Computed values

C (Fd-3m), Be on C's site next to Mg on C's site, charge +1, spin 1/2, about Cs symmetry, nucleus: C with 3 C at 1.47 to 1.51 Å and 1 Mg at 2.06 Å, 2.84 Å from the atom with the most spin
functional: r2SCAN on HSE06 geometries
remark: in a test radical the isotropic part was over 25% off the all-electron value
A_iso(¹³C): 5.95 MHz
axial component b of the carbon-13 hyperfine tensor (A∥ = a + 2b): -3.33 MHz

4H-silicon carbide, iridium interstitial defect, 4H polytype, charge 0, spin 1/2, about C1 symmetry, nucleus: C with 3 Si at 1.77 to 2.08 Å and 1 Ir at 1.93 Å, with the most spin
functional: HSE06
A_iso(¹³C): 47.0 MHz
axial component b of the carbon-13 hyperfine tensor (A∥ = a + 2b): 33.9 MHz
integrated spin magnetization in the atom's Voronoi volume: 0.363 electrons
integrated s spin density inside the atomic PAW sphere: 0.013 electrons
integrated p spin density inside the atomic PAW sphere: 0.185 electrons